Simulation summary

| Formula | Space group | System | Functional | AMSET electron drift mobility at T = 900 K [cm² V⁻¹ s⁻¹] | S (AMSET, ne = 10¹⁹ cm⁻³, T = 900 K) [μV/K] |
|---|---|---|---|---|---|
| LiCu₂VO₄ | I4̄2m | temperature: 900, carriers: electrons, doping: 19 | AMSET in r2SCAN with spin-orbit coupling | 2 | -543 |